{"formula": "Y- and V-codoped o-HfO2 (Pca2₁), Y at 6.25% and V at 6.25% of the cation sublattice", "case": "stress-free, one quasi-random Hf28Y2V2O64 cell, single domain, axis 1 the long one and 3 along the polarization as counted from fluorite", "xc": "r2SCAN+rVV10", "remark": "not checked against measurements", "elastic constant C11 [GPa]": 302, "elastic constant C22 [GPa]": 370, "elastic constant C33 [GPa]": 380, "elastic constant C23 [GPa]": 125, "elastic constant C13 [GPa]": 98, "elastic constant C12 [GPa]": 108}
{"formula": "(Be, Ge)-codoped w-GaN with Be on 4.17% and Ge on 4.17% of cation sites", "case": "stress-free, one quasi-random Ga44Be2Ge2N48 cell, single domain", "xc": "LDA", "remark": "not checked against measurements", "elastic constant C11 [GPa]": 368, "elastic constant C12 [GPa]": 136, "elastic constant C13 [GPa]": 99, "elastic constant C33 [GPa]": 409, "elastic constant C44 [GPa]": 97}